Calculated properties

K2SiSe3 (space group P-1) was studied in r²SCAN+rVV10, where its formation enthalpy equals -1.13 eV atom⁻¹.
the Zr4CuO2 (010) surface (space group Cmcm, no. 63) (slab: large) was studied in RPBE, where its energy of hydrogen adsorption with the revised Perdew–Burke–Ernzerhof (RPBE) functional equals -0.926 eV.
Pu2Hg3Bi3 (space group Pmmm, no. 47) was studied in r2SCAN meta-GGA, where its bulk modulus K equals 51 GPa.
Ag16In8Al8OSe31 (space group P1, no. 1) was studied in HSEsol, where its volume per atom equals 25.2 Å^3/atom.
Li2SnSiS4 (space group I-42m, no. 121) was studied in HSE06 hybrid DFT, where its net magnetization equals 0.00 μB per atom.
Cs3NbCl8 (space group P63mc, no. 186) was studied in r²SCAN+rVV10, where its formation enthalpy equals -1.97 eV atom⁻¹.
Sc8Te (space group I4/mmm, no. 139) was studied in r2SCAN meta-GGA, where its formation enthalpy equals -0.17 eV atom⁻¹.
α-CoV2O6 was studied in HSE06 hybrid DFT, where its calculated bandgap equals 3.00 eV.
Ba24Bi15O60(NO4) (space group R3m, no. 160) was studied in r2SCAN meta-GGA, where its volume per atom equals 18.2 Å^3/atom.
the Ni5B2 (11-1) surface (space group C2/c, no. 15) (no spin) was studied in RPBE, where its work function φ equals 4.66 eV.
K2In2B2P4O16(OH)2 (space group P-1, no. 2) was studied in DD-RSH-CAM with spin-orbit coupling, where its calculated bandgap equals 9.14 eV.
Cs24Pr8BiSb15O48 (space group P3m1, no. 156) was studied in HSE06 hybrid DFT (remark: 4f levels left out), where its calculated bandgap equals 3.91 eV.
The C interstitial (C_i) in Ba2Hf3O8 (space group C2/m, no. 12) was studied in r2SCAN meta-GGA (remark: with one O atom pushed out of its site), where its interstitial carbon binding energy equals -4.42 eV and its ΔV on adding one C atom equals 9.0 Å³.
Within r2SCAN meta-GGA, the (10-13) surface of LaHf2N3 (space group P-3m1) is found to have a work function φ of 2.14 eV.
Mg2HgZn2Se5 (space group I-4m2, no. 119) was studied in r2SCAN meta-GGA, where its ε∞ (r2SCAN) equals 6.04.
the Mg16TiAl12 (110) surface (space group I-43m, no. 217) was studied in r2SCAN meta-GGA, where its work function φ equals 3.79 eV.